First-principles data

We ran HISS on a V_O defect in the vicinity of the interface between Al₂O₃ and the As-terminated (001) surface of In₀.₅Ga₀.₅As (1.3 Å into the amorphous Al2O3 from interface 2, the lower As-terminated (001) face of In0.5Ga0.5As against Al2O3, at a site bonded to 3 Al) (remark: one site in one model; one charge is only metastable; includes a wider rearrangement of the stack; not converged with the cell's size; the same calculation in HSE06 missed its lab check) and found that its Et − Ev (+1/0), In₀.₅Ga₀.₅As is -0.27 eV.